DFT results

- SrCaZr2O6 (P4/mmm, no. 123): r2SCAN+rVV10 effective mass of electrons 0.51 m_0
- InCu3O2 (R-3m), +0.8% biaxial strain in the (0001) plane: PBEsol D(E) averaged from about 0.2 eV below to about 0.2 eV above EF 0.073 states/eV per atom, ΔE vs. the undeformed cell 0.202 meV atom⁻¹, mean in-plane stress (negative in compression) 0.398 GPa